Computed values

Ir2Ni [Immm], (001) surface, 11.7 Å film by r2SCAN -> density of states within about 0.2 eV of the Fermi energy 1.364 states/eV per atom
NiBi2O6 [P42/mnm], (001) surface, 4.9 Å film by SOGGA -> density of states within about 0.2 eV of the Fermi energy 0.880 states/eV per atom, spin polarization around the Fermi energy -89.21 %, maximum local spin moment 0.362 μB
Sr₂MgAu [P4/mmm] by r2SCAN -> density of states within about 0.2 eV of the Fermi energy 0.754 states/eV per atom
Zr₂PtGe₂(001) [C2/m], thickness t = 17.4 Å by PBEsol -> density of states within about 0.2 eV of the Fermi energy 0.666 states/eV per atom